At the r2SCAN+rVV10, corrected for spin-orbit coupling level, Cs3Sb2I9 (cesium antimony iodide) [P-3m1, No. 164] shows a calculated minimum direct band gap of 1.42 eV.